First-principles data

Task: estimate the PBEsol result for MgZnGa intermetallic (I4mm).
Answer: resistivity times mean free path, ρλ (along c) 9.073 10⁻¹⁶ Ω m²

Q: What does PBEsol give for the yttrium rhodium germanide Y₂Rh₃Ge (R-3m)?
A: The resistivity times mean free path, ρλ (along c) is 7.810 10⁻¹⁶ Ω m².

Q: What does r2SCAN give for NiZnSi (P42/mmc)?
A: The resistivity times mean free path, ρλ (along c) is 8.789 10⁻¹⁶ Ω m².

Task: estimate the r2SCAN result for Ba₂Ag intermetallic (I4/mcm).
Answer: resistivity times mean free path, ρλ (along c) 17.70 10⁻¹⁶ Ω m²

Q: What does r2SCAN give for IrCu intermetallic (P4mm)?
A: The resistivity times mean free path, ρλ (along c) is 15.22 10⁻¹⁶ Ω m².

Q: What does r2SCAN give for Mg3Sc2Ru (P4/mmm)?
A: The resistivity times mean free path, ρλ (along c) is 12.34 10⁻¹⁶ Ω m².

Q: What does r2SCAN give for SrPtGa (P63/mmc)?
A: The resistivity times mean free path, ρλ (along c) is 18.68 10⁻¹⁶ Ω m².

Task: estimate the r2SCAN result for Ca1 Ge1 Rh3 Si1 (P-6m2).
Answer: resistivity times mean free path, ρλ (along c) 6.718 10⁻¹⁶ Ω m²